Simulation summary

Calculations on NiLaAs₂ [P4/nmm, #129] (under biaxial strain of +1% in the (001) plane) with r²SCAN yield an electronic DOS in a window of about ±0.2 eV centered on the Fermi energy of 0.714 states/eV per atom, an energy difference ΔE with respect to the unstrained lattice of 0.695 meV/atom and an average in-plane stress (σxx + σyy)/2 (tensile > 0) of 0.423 GPa.